r²SCAN+U gives triclinic Ga$_7$Ti$_8$SbF$_{48}$ (P$\bar{1}$, #2) (remark: the magnetic order is undecided) a magnetization M of 0.1 μB/atom.